First-principles data

compound	system	functional	shortest Sb–Te separation, defect charge +2 [Å]	off-centre displacement of the Sb atom at charge +2 [Å]	shortest Sb–Te separation, defect charge +1 [Å]	off-centre displacement of the Sb atom at charge +1 [Å]	shortest Sb–Te separation, defect charge 0 [Å]	off-centre displacement of the Sb atom at charge 0 [Å]
CdTe	cadmium-site antimony (Sb_Cd)	DD-RSH-CAM	2.85	0.05	2.88	0.21	2.87	1.04